Simulation summary

compound & space group & functional & remark & result \\
\hline
Co₃W₂Si Laves phase & - & r2SCAN & the magnetic order is undecided & largest atomic magnetic moment 0.22 Bohr magnetons; Js 0.13 T; Fermi-level spin polarization magnitude 18 %; E(lowest non-FM order) − E(FM) 3 meV per magnetic atom \\
MgAl2V3O8 & R-3m & r2SCAN & - & largest atomic magnetic moment 1.73 Bohr magnetons; Js 0.00 T; E(lowest non-FM order) − E(FM) -71 meV per magnetic atom \\
cubic Ir₆Ag₄O₁₉ & I23 & r2SCAN & the magnetic order is undecided & largest atomic magnetic moment 0.25 Bohr magnetons; Js 0.00 T; Fermi-level spin polarization magnitude 18 %; E(lowest non-FM order) − E(FM) -9 meV per magnetic atom \\
LiWIn26P26 & F-43m & r2SCAN & - & largest atomic magnetic moment 3.11 Bohr magnetons; Js 0.00 T; E(lowest non-FM order) − E(FM) -5 meV per magnetic atom \\
tetragonal MnMg₂₈CuO₃₂ & P4/mmm & r²SCAN+U & the magnetic order is undecided & largest atomic magnetic moment 2.64 Bohr magnetons; Js 0.04 T; E(lowest non-FM order) − E(FM) 0.0 meV per magnetic atom \\
triclinic Sn₄MoBa₁₂P₁₀Cl & P1 & r²SCAN+rVV10 & - & largest atomic magnetic moment 2.86 Bohr magnetons; Js 0.00 T; E(lowest non-FM order) − E(FM) -2 meV per magnetic atom \\
tetragonal Ga₈Cr₄Y & I4/mmm & r2SCAN & - & largest atomic magnetic moment 3.02 Bohr magnetons; Js 0.00 T; Fermi-level spin polarization magnitude 0.00 %; E(lowest non-FM order) − E(FM) -288 meV per magnetic atom \\
monoclinic RuNi₈Zr₇As₈ & Pm & r2SCAN & the magnetic order is undecided & largest atomic magnetic moment 0.54 Bohr magnetons; Js 0.03 T; Fermi-level spin polarization magnitude 1 %; E(lowest non-FM order) − E(FM) 0.7 meV per magnetic atom \\
cubic Co₃Ge & Pm3̄m & r2SCAN & - & largest atomic magnetic moment 1.68 Bohr magnetons; Fermi-level spin polarization magnitude 48 %; E(lowest non-FM order) − E(FM) 11 meV per magnetic atom \\
orthorhombic TiCrBa₄S₈ & Pmc2₁ & r2SCAN & the magnetic order is undecided & largest atomic magnetic moment 1.76 Bohr magnetons; Js 0.06 T; E(lowest non-FM order) − E(FM) 0.0 meV per magnetic atom \\
rhombohedral TaTe₂ & R3m & r²SCAN+D4 & - & largest atomic magnetic moment 0.47 Bohr magnetons; Js 0.00 T; E(lowest non-FM order) − E(FM) -13 meV per magnetic atom \\
monoclinic NiTiP₂O₈ & C2/m & r²SCAN+U & - & largest atomic magnetic moment 1.72 Bohr magnetons; Js 0.00 T; E(lowest non-FM order) − E(FM) -1 meV per magnetic atom \\
orthorhombic V₃ZnO₈ & Iba2 & r²SCAN+U & the magnetic order is undecided & largest atomic magnetic moment 0.70 Bohr magnetons; Js 0.08 T; E(lowest non-FM order) − E(FM) 0.0 meV per magnetic atom \\
monoclinic Ti₉Al₂Ni₄O₂₅ & P2₁/m & r2SCAN & - & largest atomic magnetic moment 1.61 Bohr magnetons; Js 0.00 T; E(lowest non-FM order) − E(FM) -4 meV per magnetic atom \\
pyrochlore Rh₂Lu₂O₇ & - & r2SCAN & - & largest atomic magnetic moment 0.55 Bohr magnetons; Js 0.19 T; Fermi-level spin polarization magnitude 100 %; E(lowest non-FM order) − E(FM) 12.8 meV per magnetic atom \\
tetragonal Co₂La₂CaSi₃O₁₂ & I4₁/acd & r²SCAN+U & the magnetic order is undecided & largest atomic magnetic moment 2.64 Bohr magnetons; Js 0.00 T; E(lowest non-FM order) − E(FM) -1 meV per magnetic atom \\
rhombohedral Ni₃Ca₂ & R3̄m & r2SCAN & the magnetic order is undecided & largest atomic magnetic moment 0.34 Bohr magnetons; Js 0.05 T; Fermi-level spin polarization magnitude 27 %; E(lowest non-FM order) − E(FM) 0.0 meV per magnetic atom \\
trigonal MoWTi₇La₈Sb₇O₄₈ & P312 & r2SCAN & the magnetic order is undecided & largest atomic magnetic moment 1.50 Bohr magnetons; Js 0.04 T; E(lowest non-FM order) − E(FM) 0.0 meV per magnetic atom \\
TaFeSi2 & Pbam & r2SCAN & - & largest atomic magnetic moment 1.01 Bohr magnetons; Js 0.00 T; Fermi-level spin polarization magnitude 0.00 %; E(lowest non-FM order) − E(FM) -5 meV per magnetic atom \\
tetragonal CoFe₆Sb₄ & P4/mmm & r2SCAN & - & largest atomic magnetic moment 3.02 Bohr magnetons; Js 1.07 T; Fermi-level spin polarization magnitude 54 %; E(lowest non-FM order) − E(FM) 77 meV per magnetic atom \\
hexagonal Sn₃Au₂CoNa₃ & P6̄2m & r²SCAN+rVV10 & the magnetic order is undecided & largest atomic magnetic moment 0.99 Bohr magnetons; Js 0.00 T; Fermi-level spin polarization magnitude 0.00 % \\
TiVB2C & R-3m & r2SCAN & the magnetic order is undecided & largest atomic magnetic moment 0.18 Bohr magnetons; Js 0.00 T; Fermi-level spin polarization magnitude 0.00 %; E(lowest non-FM order) − E(FM) -1 meV per magnetic atom \\
cubic PdF₂ & Pa3̄ & HSE06 & - & largest atomic magnetic moment 1.46 Bohr magnetons; Js 0.00 T; E(lowest non-FM order) − E(FM) -50 meV per magnetic atom \\
In17PaMo2TcO36 & P1 & r2SCAN & the magnetic order is undecided & largest atomic magnetic moment 1.72 Bohr magnetons \\
monoclinic IrLaRb₃O₆ & C2 & r2SCAN & - & largest atomic magnetic moment 1.17 Bohr magnetons; Js 0.00 T; E(lowest non-FM order) − E(FM) -18 meV per magnetic atom \\
monoclinic Mo₂V₂LiNaO₁₂ & C2/m & r²SCAN+rVV10 & the magnetic order is undecided & largest atomic magnetic moment 0.13 Bohr magnetons; Js 0.02 T; Fermi-level spin polarization magnitude 9 % \\
triclinic Al₃CuO₆ & P1̄ & r2SCAN & - & largest atomic magnetic moment 1.03 Bohr magnetons; Js 0.00 T; E(lowest non-FM order) − E(FM) -3 meV per magnetic atom \\
tetragonal Ni₁₁Ge₃Se₂ & I4/mmm & r²SCAN+rVV10 & the magnetic order is undecided & largest atomic magnetic moment 0.21 Bohr magnetons; Js 0.00 T; Fermi-level spin polarization magnitude 0.00 %; E(lowest non-FM order) − E(FM) -1.2 meV per magnetic atom \\
KNb8O14 & P2/m & r2SCAN & the magnetic order is undecided & largest atomic magnetic moment 0.06 Bohr magnetons; Js 0.04 T; Fermi-level spin polarization magnitude 97 % \\
tetragonal MnSmSrO₄ & I4mm & r²SCAN+U & 4f moments left out; the magnetic order is undecided & largest atomic magnetic moment 3.34 Bohr magnetons; Js 0.51 T; Fermi-level spin polarization magnitude 100 %; E(lowest non-FM order) − E(FM) 1 meV per magnetic atom \\
triclinic Sn₄In₇Zn₄MoSb₁₅I & P1 & r²SCAN+rVV10 & - & largest atomic magnetic moment 2.15 Bohr magnetons; Js 0.00 T; E(lowest non-FM order) − E(FM) -1 meV per magnetic atom \\
Co3Ni2Pt & C2/m & r2SCAN & - & largest atomic magnetic moment 2.00 Bohr magnetons; Js 1.26 T; Fermi-level spin polarization magnitude 68 %; E(lowest non-FM order) − E(FM) 22 meV per magnetic atom \\